formula & symmetry & system & theory & result \\
\hline
monoclinic ordered GaP$_{0.5}$As$_{0.5}$ & Cm & (010) biaxial strain, ε = +2% & r2SCAN & longest As–neighbour distance in the first coordination sphere 2.491 Å; relative change in the (010) interplanar spacing -0.912 % \\
orthorhombic ordered Ga$_{0.8}$Al$_{0.2}$As$_{0.4}$Sb$_{0.6}$ & Imm2 & (100) biaxial strain, ε = -2% & HSE06 & longest As–neighbour distance in the first coordination sphere 2.504 Å; relative change in the (100) interplanar spacing 1.169 % \\